Crystal & Case & Method & Remark & E‡ for migration at right angles to [11-1], relative to the unreconstructed defect configuration [eV] \\
\hline
Ta adatom on Al/Ta-terminated D022 Al3Ta(112) & bulk-terminated surface & DFT (PBEsol) & the same calculation in r2SCAN missed its lab check on pure metals' adatoms; its lowest form is Ta on Al's site plus Al adatom; a lower path may exist & 0.57 \\